r²SCAN predicts that CsZr12Sb8N8 (R-3m) has a formation energy from the elements of -1.26 eV atom⁻¹. HSE06 predicts that Ag24(AsO4)7(PO4) (R3) has a formation energy from the elements of -0.73 eV atom⁻¹. r2SCAN+rVV10 gives Na2Si4O9 (P-421m) a formation energy from the elements of -2.79 eV atom⁻¹. r²SCAN gives LiSrCaMg2AlN4 (C2/m) a formation energy from the elements of -1.02 eV atom⁻¹. r²SCAN gives Ni6OsPt8Zn (I4/mmm) a formation energy from the elements of -0.13 eV atom⁻¹. r²SCAN predicts that Ru2VGe (Fm-3m) has a formation energy from the elements of -0.42 eV atom⁻¹. r2SCAN+D4 gives Bi3O2S3 (I4/mmm) a formation energy from the elements of -0.83 eV atom⁻¹. r²SCAN predicts that TaNi7P2 (I4/mmm) has a formation energy from the elements of -0.43 eV atom⁻¹. r²SCAN predicts that TlGa5(OH)6F12 (P-1) has a formation energy from the elements of -2.10 eV atom⁻¹. r²SCAN gives PbTi3O7 (R-3) a formation energy from the elements of -2.92 eV atom⁻¹. r²SCAN predicts that CuPtO2 (Pmmm) has a formation energy from the elements of -0.61 eV atom⁻¹. r²SCAN predicts that BaAuGe (P6_3/mmc) has a formation energy from the elements of -0.72 eV atom⁻¹. r²SCAN gives YSnI5 (C2/m) a formation energy from the elements of -1.17 eV atom⁻¹. r2SCAN+rVV10 predicts that TeSe (P3_121) has a formation energy from the elements of -0.02 eV atom⁻¹. r²SCAN gives FeIr8 (I4/mmm) a formation energy from the elements of -0.03 eV atom⁻¹. HSE06 predicts that Ba3Lu4O9 (R32) has a formation energy from the elements of -3.27 eV atom⁻¹.